Simulation summary

* F adsorbed on clean RuAl(110), coverage 4.0 nm⁻², cell area 1.00 nm²: r2SCAN+rVV10 (remark: a rebuilt layer, which a real surface needn't reach; from a provisional projection; r2SCAN+rVV10's magnetism here may be an artefact) mean fluorine–aluminum ICOHP for added fluorine that is 2-fold coordinated by aluminum and sits over 0.6 Å below at least one of those atoms -4.74 eV, mean ICOBI per F–Al bond for added F coordinated to 2 Al and lying more than 0.6 Å below at least one of them 0.36
* (0001)-oriented AlN with NH2 (θ = 0.75) and NH3 (θ = 0.25) preadsorbed on separate top Al atoms, plus HF adsorbed at an areal density of 1.0 × 10¹⁴ cm⁻², cell area 1.00 nm²: r2SCAN+rVV10 (remark: from a provisional projection; the polar slab has an unscreened field) mean F-Al ICOHP for added F bonded to 1 Al -6.98 eV, mean F-Al bond order (ICOBI) for added F bonded to 1 Al 0.52